Simulation summary

## cubic LiTiPdGa (F$\bar{4}$3m)
PET-OMAD-S+D3(BJ) (machine-learned potential) results
bulk modulus K: 135 GPa

## orthorhombic Zn$_{4}$S$_{2}$SeTe (Amm2)
SevenNet-0+D3(BJ) (machine-learned potential) results
bulk modulus K: 64 GPa

## LiCuAl2Te4 (I-4)
PBEsol results
bulk modulus K: 42 GPa

## Ni4Ag4Ge (I4/mmm)
MACE-MPA-0 (machine-learned potential) results
bulk modulus K: 111 GPa